DFT results

Calculations on GaSb (F-43m) with Sn on 6.25% of the Ga sites (1.1×10²¹ cm⁻³) (periodic array of neutral dopants, at the undoped r2SCAN+rVV10 lattice, no spin-orbit coupling) with HSE06 on r²SCAN geometries (remark: not checked against measurements) yield a band velocity relative to the undoped band's (corrected for the array's band folding, at the Fermi surface) of 1.02, a spectral weight kept by the unfolded band (at the Fermi surface) of 84 %, a share of the band on Sn (at the Fermi surface) of 9.8 % and a share of the band on the replaced atom before doping (at the Fermi surface) of 2.9 %. With DFT-r2SCAN, we obtain for Al-doped MgZnO2 (Pmc2₁) with 3.12% of the Mg sites replaced by Al (6.6×10²⁰ cm⁻³) (ordered alloy, periodic dopants in charge state q = 0, undoped lattice parameters from r2SCAN, w/o SOC) (remark: not checked against measurements) a band velocity relative to the undoped band's (corrected for the array's band folding, at the Fermi surface) of 1, a spectral weight kept by the unfolded band (at the Fermi surface) of 99 %, a share of the band on Al (at the Fermi surface) of 0.6 % and a share of the band on the replaced atom before doping (at the Fermi surface) of 0.3 %. Calculations on ZnSe:P (F-43m, N_P = 3.4×10²⁰ cm⁻³, 1.56% of Se sites) (regularly spaced neutral dopants, constrained to the pristine r2SCAN cell, no SO coupling) with DFT-r2SCAN (remark: not checked against measurements) yield a band velocity relative to the undoped band's (corrected for the array's band folding, at the Fermi surface) of 0.87, a spectral weight kept by the unfolded band (at the Fermi surface) of 74 %, a share of the band on P (at the Fermi surface) of 9.6 % and a share of the band on the replaced atom before doping (at the Fermi surface) of 1.2 %. With LAK on r²SCAN geometries, we obtain for ZnO (P63mc) with V on 6.25% of the Zn sites (2.6×10²¹ cm⁻³) (periodic array of neutral dopants, at the undoped r2SCAN lattice, no spin-orbit coupling) (remark: not checked against measurements; the mass is rough, as the band is strongly mixed) a band velocity relative to the undoped band's (corrected for the array's band folding, at the Fermi surface) of 0.88. Calculations on P-doped In2O3 (Ia-3, 6.25% of In sites substituted, 1.9×10²¹ cm⁻³) (ordered array of neutral impurities, 6 nearest-neighbor O, pure host's r2SCAN lattice, local symmetry 2, spin-orbit coupling neglected) with DFT-r2SCAN (remark: not checked against measurements; the host is distorted throughout the cell) yield a band velocity relative to the undoped band's (corrected for the array's band folding, at the Fermi surface) of 0.97, a spectral weight kept by the unfolded band (at the Fermi surface) of 73 %, a share of the band on P (at the Fermi surface) of 0.8 % and a share of the band on the replaced atom before doping (at the Fermi surface) of 3.3 %. With DFT-r2SCAN, we obtain for lutetium-doped R3m InGaZnO4 with a dopant concentration of 1.4×10²¹ cm⁻³ (11.1% of the zinc sites) (gallium and zinc occupying different crystal layers, neutral dopant superlattice, r2SCAN cell parameters of the undoped host, SOC excluded) (remark: not checked against measurements) a band velocity relative to the undoped band's (corrected for the array's band folding, at the Fermi surface) of 1, a spectral weight kept by the unfolded band (at the Fermi surface) of 99 %, a share of the band on Lu (at the Fermi surface) of 1.0 % and a share of the band on the replaced atom before doping (at the Fermi surface) of 0.8 %.